Simulation summary

We ran r2SCAN on karrooite (MgTi2O5) [Cmcm] (at 300 K) and found that its a-axis lattice thermal conductivity is 11 W m⁻¹ K⁻¹, its lattice contribution to the b-axis thermal conductivity is 9.2 W m⁻¹ K⁻¹ and its κ$_{L}$ along c is 9.7 W m⁻¹ K⁻¹.
When Fe$_{3}$(BO$_{3}$)$_{2}$ [Pnnm, No. 58] (at 600 K) is calculated with r2SCAN+U, the lattice contribution to the thermal conductivity is 2.6 W m⁻¹ K⁻¹, the lattice thermal conductivity κ$_{l}$ in the absence of isotopic disorder is 2.7 W m⁻¹ K⁻¹, the phonon thermal conductivity for a grain size of 100 nm is 2.3 W m⁻¹ K⁻¹, the thermal diffusivity of the lattice is 0.73 mm²/s, the constant-volume volumetric heat capacity ρc_v is 3.61 MJ/(m³ K) and the mode-heat-capacity-weighted average anharmonic linewidth as a percentage of frequency is 5.9.
When Sr$_{3}$W$_{2}$O$_{9}$ [C2/c, No. 15] (at 300 K) is calculated with r2SCAN, the lattice contribution to the thermal conductivity is 1.7 W m⁻¹ K⁻¹, the lattice thermal conductivity κ$_{l}$ in the absence of isotopic disorder is 1.7 W m⁻¹ K⁻¹, the phonon thermal conductivity for a grain size of 100 nm is 1.6 W m⁻¹ K⁻¹, the thermal diffusivity of the lattice is 0.67 mm²/s, the constant-volume volumetric heat capacity ρc_v is 2.51 MJ/(m³ K) and the mode-heat-capacity-weighted average anharmonic linewidth as a percentage of frequency is 4.3.
We ran r2SCAN on ordered Ba$_{0.5}$Ca$_{0.5}$TiO$_{3}$ [Amm2, No. 38] (at 600 K) and found that its lattice contribution to the thermal conductivity is 3.0 W m⁻¹ K⁻¹, its lattice thermal conductivity κ$_{l}$ in the absence of isotopic disorder is 3.0 W m⁻¹ K⁻¹, its phonon thermal conductivity for a grain size of 100 nm is 2.7 W m⁻¹ K⁻¹, its thermal diffusivity of the lattice is 0.99 mm²/s, its constant-volume volumetric heat capacity ρc_v is 3.04 MJ/(m³ K) and its mode-heat-capacity-weighted average anharmonic linewidth as a percentage of frequency is 6.3.